Simulation summary

| formula | system | method | remark | result |
|---|---|---|---|---|
| hydroxylated α-cristobalite SiO$_{2}$(101) (single silanols, 4.9 OH/nm²) | band of the O-H stretch of hydrogen-bonded OH bonded to Hf and Si (one mode per cell) at the reacting site after the step O-HfCl3* + H2O2 → O-HfCl2(OOH)* + HCl (earlier: HfCl4 binds at O-H and loses Cl as HCl), cell area 1.6 nm² | r2SCAN+rVV10 | the product may have lower forms | mean length of the stretching bonds 0.980 Å; Cartesian force constant between the bond's two atoms (along the bond) 42.0 eV/Å²; hydrogen-bond length from H to O 2.10 Å |
| bare amorphous InGaZnO4 | band of the Al-O stretch of O bonded to Al and three Zn (mixed with the motion of the slab's own bonds; one mode per cell) at the reacting site before the step AlMe2* → AlMe* + Me* (earlier: AlMe3 monomer dissociates at its bond to Me), 1.2 nm² cell | r2SCAN+rVV10 | one small patch, and a learned potential made the glass | mean length of the stretching bonds 1.865 Å; Cartesian force constant between the bond's two atoms (along the bond) 7.5 eV/Å²; share of the named motion in the band 33 % |
| pristine Ru(0001) slab | band of the antisymmetric W-F stretch of F bonded to Ru and W (one mode per cell) at the reacting site after the step WF5* → WF4* + F* (earlier: WF6 dissociates at its bond to F), cell area 1.0 nm² | rev-vdW-DF2 | the product may have lower forms | mean length of the stretching bonds 1.950 Å |
| (001) facet of monoclinic HfO$_{2}$ hydroxylated to 7.6 bridging OH sites per nm² | band of the antisymmetric Hf-O stretch of OH bonded to two Hf (3 modes per cell) at the reacting site before the step O-H* + (O)2HfCl2* → (O)3HfCl* + HCl (earlier: HfCl4 binds at O-H and loses Cl as HCl, then the grafted group loses Cl as HCl to another O-H; one surface proton had also moved), cell area 1.1 nm² | r2SCAN+rVV10 | - | mean length of the stretching bonds 2.147 Å; Cartesian force constant between the bond's two atoms (along the bond) 5.1 eV/Å² |
| p(2×2) asymmetric-dimer phase of bare Si(100) | band of the C-C stretch of CH3 bonded to C (mixed with the N-C stretch of CH2 bonded to C and N; the 3rd highest in wavenumber of 3 such; 2 modes per cell) at the reacting site after the step Hf(NEtMe)4 → Hf(NEtMe)3* + NEtMe*, cell area 1.2 nm² | r2SCAN+rVV10 | the product may have lower forms | mean length of the stretching bonds 1.522 Å; Cartesian force constant between the bond's two atoms (along the bond) 17.9 eV/Å²; share of the named motion in the band 30 % |
| dimerized Ge(100) slab (2×1 reconstruction, one terminal H per dimer atom) | band of the C-C stretch of CH3 bonded to C (mixed with the rock of CH3 bonded to C; one mode per cell) at the reacting site after the step Ge-H* + Hf(NEtMe)4 → Ge-NEtMe* + HfH(NEtMe)3, cell area 1.3 nm² | r2SCAN+rVV10 | the product may have lower forms | mean length of the stretching bonds 1.521 Å; Cartesian force constant between the bond's two atoms (along the bond) 18.0 eV/Å²; share of the named motion in the band 42 % |
| bare β-Si3N4(0001) | band of the C-H stretch of CH3 bonded to Si (the higher in wavenumber of 2 such; one mode per cell) at the reacting site after the step SiMe3(NMe2) → SiMe3* + NMe2*, 1.5 nm² cell | PBEsol | the product may have lower forms | mean length of the stretching bonds 1.099 Å |
| hydroxylated α-Al2O3(0001), with 15.3 bridging OH per nm² | band of the Al-O stretch of OH bonded to two Al (mixed with the antisymmetric Si-C stretch of CH3 bonded to Si; 2 modes per cell) at the reacting site before the step O-H* + O-SiMe2(NMe2)* → (O)2SiMe2* + HNMe2 (earlier: SiMe2(NMe2)2 binds at O-H and loses NMe2 as HNMe2), 1.4 nm² cell | r2SCAN+rVV10 | - | mean length of the stretching bonds 1.812 Å; Cartesian force constant between the bond's two atoms (along the bond) 11.1 eV/Å²; share of the named motion in the band 38 % |
| pristine Mo(110) slab | band of the C-H stretch of CH3 bonded to three Mo (the highest in wavenumber of 3 such; one mode per cell) at the reacting site after the step InMe3 → InMe2* + Me*, cell area 1.1 nm² | rev-vdW-DF2 | the product may have lower forms | mean length of the stretching bonds 1.121 Å |
| pristine Rh(111) slab | band of the Ti-Cl stretch of Cl bonded to Ti (one mode per cell) at the reacting site after the step TiCl4 → TiCl3* + Cl*, cell area 1.0 nm² | rev-vdW-DF2 | the product may have lower forms | mean length of the stretching bonds 2.219 Å |